Simulation summary

At the GW (G₀W₀@r2SCAN) level, monoclinic Sn$_2$OF$_2$ (space group No. 12) shows a calculated minimum direct band gap of 4.20 eV, a QP weight at the VBM of 0.79, a CBM quasiparticle weight Z of 0.81, a calculated SOC-corrected band gap of 4.02 eV and a calculated smallest direct gap including spin–orbit coupling (SOC) of 4.18 eV.
According to hybrid DFT (HSE06), GaUBr6 (space group C2/m) has a calculated minimum direct band gap of 1.54 eV.
At the hybrid DFT (HSE06) level, rhabdophane-type LaPO$_4$ shows a calculated minimum direct band gap of 7.04 eV and a calculated SOC-corrected band gap of 7.00 eV. Measurements on LaPO4 (P21/c) find a band gap of 8.7 eV.
At the hybrid DFT (HSE06) level, triclinic Ni$_2$As$_2$O$_7$ (space group No. 1) shows a calculated minimum direct band gap of 4.35 eV.
According to r2SCAN+rVV10, rhombohedral Rb$_3$Ce$_3$ZrSe$_8$ (space group No. 166) has a calculated minimum direct band gap of 0.54 eV.
At the r2SCAN+U level, rhombohedral K$_3$PuCl$_6$ (space group No. 148) shows a calculated minimum direct band gap of 1.99 eV and a calculated SOC-corrected band gap of 1.84 eV.
According to hybrid DFT (HSE06), LuAgO2 (space group P63/mmc) has a calculated minimum direct band gap of 3.98 eV and a calculated SOC-corrected band gap of 3.48 eV.
At the hybrid DFT (HSE06) level, monoclinic MnGa$_2$Br$_4$Cl$_4$ (space group No. 12) shows a calculated minimum direct band gap of 4.51 eV.
At the r2SCAN+rVV10 level, triclinic C$_{12}$H$_{12}$O$_7$ (space group No. 2) shows a calculated minimum direct band gap of 3.33 eV.
At the hybrid DFT (HSE06) level, Na2GeOS2 (space group Cmc21) shows a calculated minimum direct band gap of 4.09 eV and a calculated SOC-corrected band gap of 3.68 eV.
According to hybrid DFT (HSE06), orthorhombic EuUO$_3$ (space group No. 62) has a calculated minimum direct band gap of 2.09 eV.
According to hybrid DFT (HSE06), Li2CuCl4 (space group C2/m) has a calculated minimum direct band gap of 3.07 eV.